{"formula": "low-density amorphous InGaZnO4 (5.24 g/cm³)", "case": "Ga atom (bonded to 4 O; 3.60 Å from the defect) at an O vacancy (charge +2; the missing O was bonded to 1 In, 1 Ga and 1 Zn; nearest metals In at 2.2 Å, Zn at 2.2 Å, Ga at 2.8 Å, Zn at 3.1 Å and In at 3.5 Å)", "xc": "HSE06 on r2SCAN geometries", "remark": "such values missed their lab check; a learned potential made the glass; includes a lasting rearrangement of the glass", "quadrupole coupling C_Q of ⁷¹Ga [MHz]": 11.7}